Hf2MnB2 in P4/mbm, copper substituting for manganese (Cu_Mn), 1/6 substitution | HSE06 | energy of substitution -0.8 eV